Computed values

r²SCAN+rVV10 predicts that a vacuum-separated Hf0.5Zr0.5O2 (-111) slab containing 6 cation layers and constructed from the monoclinic structure (space group P21/c) (Hf and Zr in alternate planes, bare, doped with 1 La for Hf and 1 F for O per 44 Å² cell, dopants in the middle layers) (remark: not checked against measurements) has a shortest distance from La to F of 2.41 Å and a mean change in the bond vectors far from the dopants of 0.03 Å.